Simulation summary

orthorhombic Hf1 O1 Zr2 (space group Pnna), neutral vacant Hf site (VHf), 32-atom supercell
functional: r²SCAN
mean radial shift ⟨Δr⟩ of the defect's first neighbours (negative if inward): 0.127 Å
maximum host-atom displacement: 0.135 Å

Sc3In2GaN6 (space group Amm2), neutral N vacancy (site 6 of 6), 24-atom cell
functional: GGA-PBEsol
mean radial shift ⟨Δr⟩ of the defect's first neighbours (negative if inward): 0.027 Å
maximum host-atom displacement: 0.177 Å